| compound | symmetry | system | theory | remark | result | measured |
|---|---|---|---|---|---|---|
| Ru2CoCuAl2 | P4/mmm | on the lattice of Ru2IrCuAl2 | DFT (PBE) | - | density of states within about 0.2 eV of the Fermi level 1.207 states/eV per atom; Drude plasma energy (mean over directions) 4.480 eV; Drude plasma energy (in the basal plane) 5.064 eV; resistivity times mean free path, ρλ (mean over directions) 8.364 10⁻¹⁶ Ω m²; resistivity times mean free path, ρλ (in the basal plane) 6.783 10⁻¹⁶ Ω m²; resistivity times mean free path, ρλ (along c) 15.67 10⁻¹⁶ Ω m² | - |
| monoclinic Ga4AlAsPSb3 | Cm | -3% [001] uniaxial strain | DFT (PBE) | - | lattice constant a 13.95 Å; lattice constant b 4.255 Å; lattice constant c 10.04 Å; density 4.933 g/cm³; mean distance to the nearest neighbour 2.514 Å; shortest distance from As to its first shell of neighbours 2.490 Å | - |
| tetragonal GeWO5 | I4mm | - | DFT-LDA | - | calculated smallest direct gap 2.184 eV | - |
| trigonal Pb3Hg3Se2Te4 | P3m1 | - | DFT (PBEsol) | without LO-TO splitting | highest zone-center phonon frequency 155 cm-1 | - |
| chalcopyrite CuGaSe2 | I-42d | - | DFT (PBEsol) | - | lowest optical phonon at the zone centre (negative if imaginary) 61.90 cm⁻¹ | - |
| hexagonal AlVTe4 | P-6m2 | - | PBE+D3(BJ) | - | lattice constant a 3.646 Å; lattice constant c 13.04 Å; density 6.507 g/cm³; mean distance to the nearest neighbour 2.740 Å | - |
| trigonal In4AlBAs6 | P3m1 | - | LAK | doubtful: it includes the strain energy of another functional's geometry | formation energy -0.17 eV/atom | - |
| InGaSSe | - | 2D sheet, -0.75% in-plane biaxial strain | DFT (PBEsol) | without LO-TO splitting | highest zone-center phonon frequency 315 cm-1 | - |
| PtNi3 | C2/m | spins ferromagnetic | DFT (PBE) | - | formation energy -0.05 eV/atom | - |
| Sc2Pb2S5 | - | sheet | r2SCAN meta-GGA | - | ionization energy 6.48 eV | - |
| BiVBr6 | - | 2D sheet, uniaxially strained by +3% along a shortest lattice vector | SevenNet-l3i5 (machine-learned potential) | - | energy relative to the unstrained cell 1.480 meV/atom; uniaxial stress, positive in tension 0.307 N/m | - |
| cubic VMn2Sn | Fm-3m | - | DFT (PBEsol) | - | bulk modulus 213 GPa | - |
| tetragonal AlZr2NbO8 | I-4 | -1% [001] uniaxial strain | r2SCAN meta-GGA | doubtful | hole mass (harmonic mean over directions) 1.876 m_e | - |
| rock-salt CsF | Fm-3m | - | DFT-LDA | - | calculated band gap 5.42 eV | band gap = 10.0 eV |
| monoclinic Zr4VCr2N7 | C2/m | - | DFT (PBEsol) | - | net magnetic moment 0.48 μB/atom | - |
| orthorhombic Ga2AlP3 | Imm2 | shear strain of +6.75% between the [001] and [100] directions | mBJ | - | calculated band gap 1.99 eV | - |